compound & symmetry & case & theory & result \\
\hline
monoclinic ordered In0.75Ga0.25Te0.25S0.75 & Pm & ε_biax = +0.5% in the (001) plane & r²SCAN & longest Ga bond length in the first coordination shell 2.701 angstrom; ε⊥ (normal to the (001) plane) -0.166 % \\
triclinic ordered In0.5Al0.25Ga0.25Se & P1 & - & GGA-PBEsol & longest Ga bond length in the first coordination shell 2.452 angstrom \\
monoclinic AgGaSeTe & Cc & pressure: 6 GPa & HSE & longest Ga bond length in the first coordination shell 2.559 angstrom; volume change -9.231 % \\
orthorhombic Li3Sc3Ag3Al2Ga & Imm2 & ε_biax = +0.5% in the (001) plane & r²SCAN & longest Ga bond length in the first coordination shell 2.821 angstrom; ε⊥ (normal to the (001) plane) -0.531 % \\
orthorhombic ordered Ga0.75Al0.25P0.5As0.5 & Pmm2 & pressure: 1.5 GPa & r²SCAN & longest Ga bond length in the first coordination shell 2.424 angstrom; volume change -1.772 % \\
orthorhombic GeGa2O4 & Ama2 & ε_biax = -2% in the (010) plane & r²SCAN & longest Ga bond length in the first coordination shell 1.884 angstrom; ε⊥ (normal to the (010) plane) 1.694 % \\